- reactant complex of the gas-phase oxidative addition RhCp + SiHCl3 → RhH(SiCl3)Cp, triplet: ωB97X-D3(BJ) spin density summed over the first reactant's atoms 1.85
- post-reactive complex in the gas-phase abstraction reaction of HfF₄ with SiCl₃ to give HfF₃ and SiCl₃F, doublet: ωB97X-D3(BJ) spin density summed over the first reactant's atoms 0.04